A silicon–boron defect pair (SiC–BC) in 4H-carborundum (P6₃mc, No. 186) (4H polytype, charge 0, spin 1/2, on the quasi-cubic site of C and the quasi-cubic site of C, about C1 symmetry, nucleus: Si with 3 C at 1.88 to 1.89 Å and 1 B at 1.98 Å, 1.98 Å from the atom with the most spin) was studied in DD-PBE0 on HSE06 geometries, where its net spin on the atom (in its Voronoi cell) equals 0.083 electrons.